{"compound": "Ba2NCl", "space_group": "R-3m, no. 166", "system": "O_Cl defect, 25% O", "method": "optB88-vdW", "net spin moment of the cell [μB]": 0.999}